PBEsol+SOC run on MoFe2Pt3 (P4/mmm) finished: magnetic moment = 1.08 μB per atom
vdW-DF3-opt2 run on Pd2Au6Al (C2/m), (100) surface, 14.1 Å film finished: calculated energy band gap = 0.00 eV
r2SCAN+D3(BJ) run on monoclinic LaAuS2 (lanthanum gold sulfide) (C2/m, #12), (010)-oriented surface, 9.2 Å film finished: electron affinity = 3.51 eV
r2SCAN run on AgGaSSe (I212121) finished: lattice parameter a = 5.766 Å, lattice constant b = 5.986 Å, unit-cell parameter c = 10.70 Å